DFT results

| compound | symmetry | system | functional | result |
|---|---|---|---|---|
| Ga2 S3 | P-4m2 | P replacing S | r²SCAN+rVV10, against HSE06's band edges | acceptor transition level relative to the valence band maximum 1.04 eV; deepest defect transition level, from the nearer of the VBM and CBM 1.04 eV; defect emission peak energy 1.46 eV; classical capture barrier 0.72 eV |
| Ni3 Th1 | Pmma | - | r²SCAN+rVV10 | magnetization M 0.00 μB per atom |
| B4AsP3 | Pmn21 | - | DFT-r2SCAN | shear modulus 165 GPa; E 370 GPa |
| Cd1 Cu1 Li1 S4 Si1 | I-4 | - | HSEsol | magnetization M 0.00 μB per atom |
| Ba1 Be4 Ca1 N4 | P4/nbm | - | DFT-r2SCAN | crystallographic density D_x 3.77 g cm⁻³; E_hull (compound itself excluded from the hull) -3 meV atom⁻¹; cohesive energy (E_coh) 5.06 eV atom⁻¹ |
| W3Mo2O15 | Pnma | - | r²SCAN+rVV10 | crystallographic density D_x 6.28 g cm⁻³; E_hull (compound itself excluded from the hull) 4 meV atom⁻¹; cohesive energy (E_coh) 6.23 eV atom⁻¹ |
| Ga1 Sb1 Te2 Zr2 | P-4m2 | - | DFT-r2SCAN | compression modulus 90 GPa |
| As1 Ca4 Hf1 S23 Sc7 Zr4 | P1 | neutral vacant S site, S-rich | r²SCAN+rVV10 | defect formation enthalpy ΔH_f 3.97 eV |